{"compound": "wurtzite GaN", "system": "vacancy–manganese defect pair (v(N)–Mn(Ga)), charge +2, spin 3/2, about Cs symmetry, nucleus: Ga with 3 N at 1.89 Å, 3.45 Å from the atom with the most spin", "method": "DD-PBE0 on HSE06 geometries", "remark": "may be spin-contaminated", "⁶⁹Ga quadrupolar coupling constant CQ [MHz]": 88.1, "net unpaired spin inside the atomic Voronoi polyhedron [electrons]": -0.129}
{"compound": "reaction Mo(C6H6)2* → Mo(cyclo[CCHCHCHCHCH])(C6H6)* + H* on Si-terminated tetragonal MoSi2(112)", "method": "harmonic transition-state theory on r2SCAN+rVV10//rev-vdW-DF2", "remark": "the same calculation in rev-vdW-DF2 missed its lab check on barriers; the barrier may be too low, as DFT didn't follow the whole path; the barrier may be far too high, as the top wasn't joined to the reactant; no saddle, as the path falls straight to the products", "log10(kf/s⁻¹) at 200 °C": 8.8, "log10(kf/s⁻¹) at 300 °C": 9.5, "log10(kf/s⁻¹) at 400 °C": 10.0, "lg(k_rev/s⁻¹) at 300 °C, site-normalised, unit coverages": -12.1}
{"compound": "Ni", "space_group": "Fm-3m", "system": "kink in the B step (close-packed, with a triangular microfacet) on the (111) surface, unreconstructed, from the vicinal (9 11 5) surface with kinks 6.1 Å apart and terraces 7.1 Å wide, for the Ni atom with 8 neighbours within 2.94 Å", "method": "GGA-PBEsol", "z − z_bulk (z along the outward normal of the vicinal surface) [angstrom]": -0.08, "mean signed deviation of bond lengths from their bulk values [%]": -1.2, "occupied d-band center relative to the Fermi level [eV]": -1.76, "atomic moment μat [Bohr magnetons]": 0.71}
{"compound": "a shorted capacitor of polar (Pca21) Hf0.5Zr0.5O2 (001) on Ti-ended TiN(111) and under RuAl(110)", "system": "8 cation planes thick, ordered alloy, rock-salt TiN and CsCl-type RuAl strained to fit the film, abrupt single-domain model, polarization counted from cubic fluorite, polarized away from the top interface, planes counted from the interface that the polarization points away from", "method": "r2SCAN+rVV10", "remark": "not checked against measurements; the film became distorted at an interface", "average Bader charge of the cations in cation plane 7 [e]": 2.54, "average Bader charge of the cations in cation plane 8 [e]": 1.98}